Within r²SCAN, orthorhombic MgScO(BO3) (No. 26) is found to have an electronic permittivity of 3.30, an ionic permittivity of 8.53, a refractive index of 1.82, a birefringence of 0.066, a reflectance below the gap of 0.084 and an electronic polarisability of 7.42 Å³ per formula unit.

orthorhombic Li2MnBr4 (No. 65) was studied in HSE, where its electronic permittivity equals 3.35, its refractive index equals 1.83, its birefringence equals 0.064, its reflectance below the gap equals 0.086 and its electronic polarisability equals 17.6 Å³ per formula unit.

hexagonal ScInS2 (No. 194) was studied in HSE, where its electronic permittivity equals 8.91, its refractive index equals 2.99, its birefringence equals 0.122, its reflectance below the gap equals 0.248 and its electronic polarisability equals 15.6 Å³ per formula unit.

Within r²SCAN, Ba2PbB6O12 (R-3c) is found to have an electronic permittivity of 2.94, an ionic permittivity of 7.50, a refractive index of 1.71, a birefringence of 0.107, a reflectance below the gap of 0.069 and an electronic polarisability of 26.4 Å³ per formula unit.

Ba3IrO6 (P4/mnc) was studied in r2SCAN and HSE06 (remark: has imaginary modes), where its electronic permittivity equals 4.83, its refractive index equals 2.20, its birefringence equals 0.010, its reflectance below the gap equals 0.140, its electronic polarisability equals 22.5 Å³ per formula unit and its highest polar longitudinal frequency equals 693 cm-1.

Ba2PdF6 (Cmce) was studied in r²SCAN, where its electronic permittivity equals 2.48, its ionic permittivity equals 4.42, its refractive index equals 1.57, its birefringence equals 0.027, its reflectance below the gap equals 0.050 and its electronic polarisability equals 12.9 Å³ per formula unit.

Within r²SCAN, LaHfSbO6 (P312) is found to have an electronic permittivity of 3.81, an ionic permittivity of 12.9, a refractive index of 1.95, a birefringence of 0.121, a reflectance below the gap of 0.104 and an electronic polarisability of 15.0 Å³ per formula unit.

In the lab, CaC2 (I4/mmm) shows a size of the birefringence of 0.05 (at 589 nm). In the lab, CaC2 (tetragonal, I4/mmm) shows a refractive index of 1.75 (at 589 nm, single value). CaC2-III (No. 12) was studied in HSE, where its electronic permittivity equals 3.52, its refractive index equals 1.88, its birefringence equals 0.128, its reflectance below the gap equals 0.093 and its electronic polarisability equals 5.28 Å³ per formula unit.

Within HSE, La6WO12 (R-3) is found to have an electronic permittivity of 4.08, a refractive index of 2.02, a birefringence of 0.053, a reflectance below the gap of 0.114 and an electronic polarisability of 36.9 Å³ per formula unit.

monoclinic Mg2V3O8 (No. 12) was studied in r2SCAN+U and HSE06, where its electronic permittivity equals 4.56, its ionic permittivity equals 19.1, its refractive index equals 2.14, its birefringence equals 0.441, its reflectance below the gap equals 0.131 and its electronic polarisability equals 17.7 Å³ per formula unit.

Within HSE, rhombohedral InS (No. 160) is found to have an electronic permittivity of 6.03, a refractive index of 2.46, a birefringence of 0.155, a reflectance below the gap of 0.177 and an electronic polarisability of 7.87 Å³ per formula unit.

Within r²SCAN, CuMo2SbO8 (C2/c) is found to have an electronic permittivity of 8.67, an ionic permittivity of 15.9, a refractive index of 2.94, a birefringence of 0.365, a reflectance below the gap of 0.243 and an electronic polarisability of 25.1 Å³ per formula unit.